{"formula": "silylation channel of the gas-phase MoOCl₄ + SiHCl₃ reaction leading to MoO(SiCl₃)Cl₃ + HCl", "xc": "PW6B95-D3(BJ)//ωB97X-D3(BJ)", "remark": "not checked against measurements", "enthalpy of reaction at 298 K [kJ/mol]": 33.8}